Simulation summary

compound, symmetry, case, functional, surface energy [J m-2]
Na₁₄Li(001), #136, -, DFT-r2SCAN, 0.25
Cd₁₅PbGe₈Si₈P₃₂(110), #1, -, DFT-r2SCAN, 0.67
Au₂TiAl(331), #225, -, DFT-r2SCAN, 1.30
Nb2IrB3, P-3m1, (0001) surface, DFT-r2SCAN, 1.50
hexagonal Y₂Co₁₇(0001), -, -, DFT-r2SCAN, 2.22
G-phase Hf₆Pd₁₆Si₇(210), -, -, DFT-r2SCAN, 1.90
LaBiAl2O6, Cmc21, (021) surface, DFT-r2SCAN, 1.19
Ho₂ScHfRe₆Os₂(01-11), #156, -, DFT-r2SCAN, 2.71